DFT results

crystal; space group; theory; result
bismuth disulfide (BiS₂); C2/m; r2SCAN+D3(BJ); "a 15.80 Å; lattice parameter b 4.022 Å; c 11.41 Å"
VSnS₃Te; P3m1; r2SCAN+D3(BJ); "a 3.585 Å; c 12.28 Å"